Crystal; Symmetry; Case; Method; Mean In-site bond distance (CN = 6) [Å]
ScInO3; R3c; on the lattice of ScBiO3; DFT (PBE); 2.310
In3Ga2N5; C2/m; -; DFT (PBEsol); 2.291
In2Si2O7; C2/m; -; DFT (r2SCAN); 2.179
In2AsSb; Cm; -; DFT (PBEsol); 3.014
GeBiInTe4; P2; -; DFT (PBE); 3.269
Sc3InN4; C2/m; -; DFT (PBEsol); 2.312
YInAlN3; C2/m; -; DFT (PBEsol); 2.310
InTaSe4; P2/m; -; PBE+D3(BJ); 2.753
Y6InAlN8; C2/m; -; DFT (PBEsol); 2.349
YIn5N6; P2/m; -; DFT (PBEsol); 2.338
Sc2InGaSiO8; Cm; -; DFT (PBEsol); 2.161
InGa3O6; Cm; -; DFT (PBEsol); 2.153